Calculated properties

crystal & space group & case & observed & functional & formation energy [eV per atom] \\
\hline
LiMn2Zn2P3 & Cm & - & - & r²SCAN+rVV10 & -0.50 \\
LiMgP & Fddd & - & - & LAK & -0.85 \\
post-aragonite barium carbonate & - & - & BaCO3 (witherite, Pnma): formation enthalpy = -1219 kJ/mol (298 K) & PBE & -2.21 \\
Li5CuO4 & C2/m & - & - & r²SCANh & -1.72 \\
arsenic(III) fluoride & P6_3 & - & - & r²SCAN+D4 & -2.27 \\
Pr2NiSiO6 & R-3 & - & - & r²SCAN & -2.99 \\
Co3MnF12 & P-1 & - & - & r²SCAN+U & -2.31 \\
CsMgSF & Cmcm & - & - & HSE06 & -2.19 \\
Ba2Pd6Zn11 & R-3m & - & - & r²SCAN & -0.44 \\
BeIn2S4 & Fd-3m & - & - & r²SCANh & -0.83 \\
Nd2MgSiO6 & Fm-3m & spin-unpolarized & - & PBE & -3.03 \\
Li3Co4S8 & P-3m1 & - & - & r²SCAN & -0.78 \\
Li5Ti4Ni5Al6 & I-4m2 & - & - & PBE & -0.45 \\
Mn8FeGe & P4/n & - & - & r²SCAN & -0.03 \\
lithium calcium silicate & I-42m & - & - & r²SCAN+U & -2.98 \\
bcc aluminum & - & - & - & r²SCAN & 0.11 \\
HgGa2Se4 & I-42m & - & - & HSEsol & -0.61 \\
Si2B3O4S3 & C2/m & - & - & r²SCAN+rVV10 & -1.75 \\
Pt6Sn2Si & P-62m & - & - & r²SCAN & -0.47 \\
NaMnSbO4 & Imma & - & - & r²SCAN+U & -1.83 \\
Ca4In2Te5 & P-3m1 & - & - & r²SCAN & -1.45 \\
Zr2Te3I & P2/m & - & - & r²SCAN+rVV10 & -1.04 \\
YCoB4 & Imma & - & - & r²SCAN & -0.50 \\
K2InH2(BH4) & P-1 & - & - & r²SCANh & -0.35 \\
zircon-type ZrSiO4 & - & - & formation enthalpy = -2023.8 kJ/mol (zircon, 298 K) & r²SCAN+D4 & -3.47 \\
Cu3O4 & C2/m & - & - & r²SCAN & -0.62 \\
Ta3MoS2 & P4mm & - & - & r²SCAN+rVV10 & -0.67 \\
TlCuCdS2 & I-4m2 & - & - & r²SCAN & -0.42 \\
Na4Cu10S9 & P3m1 & - & - & r²SCAN & -0.55 \\
MnCoAl2 & I4/mmm & - & - & PBE & -0.34 \\
Cs2SnI2Br4 & I4/mmm & - & - & HSEsol & -1.26 \\
AgMnSbO6 & P312 & - & - & PBE & -0.99 \\